DFT results

We ran DFT (PBEsol) on the neutral Va_Sn defect (site 2 of 3) in Sn3GeO8 (Pmmm, #47) (24-atom cell) and found that its M_tot per cell is 3.926 μB and its maximum atom-resolved spin moment is 0.492 μB. We ran DFT (PBEsol) on the (110) surface of B2 CoFe (Pm-3m) (12.1 Å film) (remark: doubtful: it includes the strain energy of another functional's geometry) and found that its surface energy per unit area is 3.16 J/m^2. We ran DFT (PBE) on LaAu (010) (Cmcm, #63) (22.7 Å film) (remark: doubtful: it includes the strain energy of another functional's geometry) and found that its surface energy per unit area is 0.89 J/m^2. We ran PBE+D3(BJ) on a sheet of TaS2 (R-3m) (5 layers) and found that its avg. NN distance r_NN is 2.468 Å, its z_max − z_min of the atomic positions is 26.85 Å and its average layer-to-layer distance is 5.937 Å. We ran DFT (PBE) on the neutral Va_Si defect (site 2 of 2) in MgZnSi2N4 (Pc, #7) (32-atom cell) (remark: doubtful: the moment doesn't fit the electron count, so bands are partly filled on this k-mesh) and found that its calculated max. energy gap near E_F is 2.459 eV and its calculated ε(lowest unoccupied) − ε(highest occupied) is 0.000 eV. When In3Ga3AsP4Sb (Pm, #6) is calculated with DFT (PBE), the mixing energy relative to In3Ga3As5Sb and In3Ga3P5Sb in the Pm structure is 3.249 meV atom⁻¹. We ran DFT (LDA) on Ba2AgAuBi2 (P-6m2, #187) and found that its lattice parameter along the a axis is 4.852 Å and its cell parameter along the c axis is 9.026 Å. We ran PET-OMat-S+D3(BJ) (machine-learned potential) on a sheet of InGaSe2 (C2/m) (4 layers) and found that its cleaving energy is 0.43 J/m^2.